Calculated properties

[PBE0-D3(BJ)] gas-phase reaction Cu(acnac) → Cu + acnac, acnac: 4-methylamino-3-penten-2-onato (remark: not checked against measurements): bond dissociation enthalpy, ΔH_298 = 319.1 kJ/mol, ΔrS(298 K, 1 bar) = 152 J/(mol K)
[RPBE//rev-vdW-DF2] the reaction CH3CH2CH2* → CH3CHCH2* + H* on Co(0001) (remark: not checked against measurements): reaction energy with each species adsorbed separately = -0.23 eV
[r²SCAN] Pca2_1 Hf0.5Zr0.5O2:Sn with 6.25% Sn on the cation sublattice and 3.12% uncompensated O vacancies on the O sublattice, zero pressure, one Hf15Zr15Sn2O62 SQS (remark: not checked against measurements): lattice constant a = 5.290 angstrom, unit-cell edge b = 5.037 angstrom, unit-cell edge c = 5.096 angstrom
[BEEF-vdW on rescaled rev-vdW-DF2 geometries] interstitial hydrogen just below the Ni/Si-terminated (111) surface of NiSi, axes b < a < c, 1.3 H atoms/nm², most stable site up to 2.15 Å deep (remark: the same calculation in rev-vdW-DF2 missed its lab check on pure metals): E_abs = E(host + H) − E(host) − ½ E(H2, gas) = 0.84 eV, relative energy (on-surface hydrogen taken as zero) = 1.41 eV
[r²SCAN] nickel monoaluminide in Pm-3m, cubic, neutral Ni-site vacancy, element-rich limits at μi = μi(pure element) or where a vacancy formation energy reaches zero, other compounds neglected (remark: not checked against measurements): formation energy under Ni-rich conditions = 1.06 eV, formation energy under Al-rich conditions = 0.00 eV
[r2SCAN+rVV10] dried amorphous SiO2, with strained, exposed Si and 1.4 free OH per nm², reaction SiH4 → SiH3* + H* (opening one of the surface's Si-O bonds), 1.45 nm² cell (remark: one patch of a glass that a learned potential made; the slab has a lower form): newly formed Si-O bond length in the product = 1.64 angstrom, newly formed H-Si bond length in the product = 1.46 angstrom
[r²SCAN] Mn at the coincidence interface of Mo(110) with β-Si3N4(0001), one solute atom per 1.05 nm², matched at 15:2 surface cells, rotated by 19.5°, Si3N4 strained by 3.6% and 1.5% (remark: not checked against measurements; an idealized interface, with no sites tried inside the Si3N4; the fracture surfaces are metastable): free-surface segregation energy of a substitutional solute in molybdenum, segregated to the Mo fracture surface (negative if bound) = -0.66 eV
[HSE] wurtzite GaN with O on 12.5% of the anion sites and compensating vacancies on 4.17% of the cation sites, stress-free, Ga46N42O6 cell, single domain (remark: not checked against measurements): elastic constant C11 = 329 GPa, elastic constant C12 = 122 GPa, elastic constant C13 = 89 GPa, elastic constant C33 = 362 GPa, elastic constant C44 = 91 GPa